Task: estimate the LAK on r2SCAN geometries result for an O atom (bonded to 1 In and 2 Ga; 3.66 Å from the defect) at an O vacancy (charge 0; the missing O was bonded to 1 In, 1 Ga and 1 Zn; nearest metals Ga at 1.8 Å, In at 2.1 Å, Zn at 2.4 Å, Ga at 2.8 Å and Ga at 3.2 Å) in amorphous InGaZnO4 (remark: such values missed their lab check; a learned potential made the glass; it may ionize in a larger cell).
Answer: quadrupole coupling C_Q of ¹⁷O 3.95 MHz